First-principles data

TiCrIrZn [F4̄3m, No. 216] by DFT-PBEsol → calculated bandgap energy 0.00 eV
Cu2SiS3, (010) film, about 11 Å thick (on the ordered crystal's own axes) by TASK → ionization potential (IP) 4.61 eV
BaPt₄Pd₈ [C2/m, No. 12], neutral palladium antisite on the platinum site (Pd_{Pt}), 26-atom cell, from the pure elements by MACE-MPA-0 (machine-learned potential) → defect formation energy 0.24 eV
K₂MgSnTe₄ [I4̄2m, No. 121] by DFT-PBEsol → hole conductivity effective mass (directional harmonic mean) 0.580 m₀, isotropic shear modulus μ (Hill approximation) 11.52 GPa, Hill-averaged Young's modulus 28.85 GPa, c11 32.60 GPa, c12 12.05 GPa, c13 9.07 GPa
MgAg₂TeSe₄ [Imma, No. 74] by BLYP (remark: doubtful: it includes the strain energy of another functional's geometry) → heat of formation -0.23 eV per atom
BiSAt [P2₁/m, No. 11], neutral sulfur vacancy (V_{S}), 24-atom cell by r2SCAN+D3(BJ) → average outward relaxation of the first-neighbor shell around the defect -0.144 Å, maximum displacement of a host atom from its unrelaxed position 0.353 Å
WMo₂SSe₅ [Cm, No. 8] by r2SCAN+D3(BJ) → cell volume per atom 20.1 Å^3/atom
W₂Mo₅ [I4/mmm, No. 139], neutral tungsten antisite on the molybdenum site (W_{Mo}) (next to 8 Mo), 35-atom cell by DFT-r2SCAN → DOS within ~0.4 eV of EF 0.537 states/eV per atom
PtPdAuBi [F-43m], Mg substituting for Bi, 1 in 8 by MS-B86bl (remark: doubtful: it includes the strain energy of another functional's geometry) → ΔE_sub -1.25 eV
NiAu₂Zn [P4mm, No. 99] by DFT-PBEsol (remark: without LO-TO splitting) → top zone-centre optical mode 226 cm^-1
RuCo₂PtAl₄, (112̄0) slab, about 8 Å thick ({110} on the underlying cubic axes), with Ga for the outermost Al by DFT-PBEsol (remark: doubtful) → DOS within ~0.2 eV of EF 0.599 states/eV per atom
TaWCr₂ [P4/mmm, No. 123] by DFT-HSE06 → heat of formation 0.43 eV per atom
Ti₆Al₂N [Fm3̄m, No. 225], vanadium substitutional on titanium, 1 in 24 by DFT-PBEsol → lattice parameter a 8.084 Å, mean dopant–nearest-neighbour distance 2.039 Å, lattice volume change on a per-atom basis -0.736 %
CaAg₂In₂ [Fmmm, No. 69], gallium substitutional on indium (Ga_{In}) (5-fold site), 1 in 12 by DFT-r2SCAN → DOS within ~0.4 eV of EF 0.417 states/eV per atom
Ti₃Rh₂In₃ [P6̄2m, No. 189], tantalum substitutional on titanium (Ta_{Ti}), 1 in 9 by DFT-r2SCAN → DOS within ~0.4 eV of EF 0.597 states/eV per atom
SrPd₂InSi [P4/nmm, No. 129], calcium substitutional on strontium (Ca_{Sr}), 12.5% Ca by MS-B86bl → DOS within ~0.4 eV of EF 0.498 states/eV per atom
CrFe₄Ir₄ [I4/mmm, No. 139] by DFT-r2SCAN (remark: doubtful) → incompressibility 222 GPa
SnGe5Si2 [I-4] by RPA@r2SCAN → heat of formation 0.03 eV per atom
MoCoNi₂Si₅ (1 0 0) [I4̄m2, No. 119], 3.8 Å film by vdW-DF2 → DOS within ~0.2 eV of EF 0.941 states/eV per atom
SnGe₅ [P3̄m1, No. 164], neutral germanium vacancy (V_{Ge}) (site 3 of 5), 36-atom cell by DFT-PBEsol → average outward relaxation of the first-neighbor shell around the defect -0.425 Å, maximum displacement of a host atom from its unrelaxed position 0.458 Å
Hf6CN [P312] by DFT-HSE06 → DOS within ~0.4 eV of EF 0.421 states/eV per atom
Ca3Pd9B2Sn [P-3m1], Cd substituting for Ca (12-fold site), 1 in 6 by DFT-r2SCAN → lattice parameter a 5.810 Å, c-axis length 9.063 Å, average bond length at the dopant site (12 nearest neighbors) 2.905 Å, lattice volume change on a per-atom basis -0.904 %
CdHg4S2Se3 [Imm2], (100) surface, 4.3 Å film by HISS → calculated bandgap energy 2.26 eV
ordered Si₀.₅Ge₀.₂₅Sn₀.₂₅ [P3m1, No. 156], antimony substitutional on tin (Sb_{Sn}) (next to 3 Ge and 1 Si), 1 in 12 by r2SCAN+SOC (remark: doubtful) → ΔE_sub 0.50 eV
Sr4PSe2 [Cmcm], S substituting for P, 1 in 6 by DFT-PBEsol → DOS within ~0.4 eV of EF 0.496 states/eV per atom
Sc₂HfN₂ [R3̄m, No. 166], neutral nitrogen vacancy (V_{N}), 35-atom cell by DFT-r2SCAN → DOS within ~0.4 eV of EF 0.582 states/eV per atom
Ti₈Fe₆IrRh [I4/mmm, No. 139] by DFT-PBEsol → cell volume per atom 13.0 Å^3/atom
Al₂In₂SbTe₃ [Imm2, No. 44] by DFT-PBEsol → heat of formation -0.19 eV per atom
NbW₂Mo₈ (1 1 0) [C2/m, No. 12], 8.3 Å film by DFT-r2SCAN → average nearest-neighbor distance 2.578 Å, height difference between the highest and lowest nuclei in the film 7.418 Å, shortest nearest-neighbor distance 2.450 Å
AlBAs₂ [P1, No. 1], neutral aluminum antisite on the boron site (Al_{B}) (site 1 of 3), 24-atom cell by DSH → calculated maximum gap around the Fermi energy 1.390 eV, calculated E_LUMO − E_HOMO 1.390 eV
Ta4MoSe10 [Cm], neutral Se vacancy (site 1 of 10), 45-atom cell by rev-vdW-DF2 → DOS within ~0.4 eV of EF 0.484 states/eV per atom
Mg₂SiO₄ [P3̄m1, No. 164], arsenic substitutional on silicon (As_{Si}), 1 in 6 by AM05 → calculated maximum gap around the Fermi energy 2.649 eV, calculated E_LUMO − E_HOMO 0.316 eV; vs observed: undoped Mg2SiO4 (forsterite, Pnma): band gap = 8.8 eV (298 K, approximate value)